Computed values

LAK gives tetragonal BeZnS2 in P-4m2, #115 (+3% uniaxial strain along [001]) an E_strained − E_unstrained of 4.279 meV atom⁻¹ and a uniaxial stress (+ tensile, − compressive) of 2.959 GPa.